First-principles data

r²SCAN+D4 predicts that rock-salt NaBr [Fm-3m] (+4.5% biaxial strain in the (001) plane) has an energy relative to the unstrained cell of 12.25 meV/atom and a mean in-plane stress, positive in tension of 1.947 GPa.
PBEsol gives Pd6GeSi2 [P-6] (+3% biaxial strain in the (0001) plane, other dimensions held) an energy relative to the unstrained cell of 30.67 meV/atom and a mean in-plane stress, positive in tension of 10.30 GPa.
PBE predicts that MgGaScO4 [R3m, No. 160] (+3% isotropic strain within the (10-10) plane) has an energy relative to the unstrained cell of 14.29 meV/atom and a mean in-plane stress, positive in tension of 6.640 GPa.
r²SCAN+rVV10 gives Cd3ZnO4 [P-43m, No. 215] (+1% (001) biaxial strain, out-of-plane dimension fixed) an energy relative to the unstrained cell of 2.077 meV/atom and a mean in-plane stress, positive in tension of 2.286 GPa.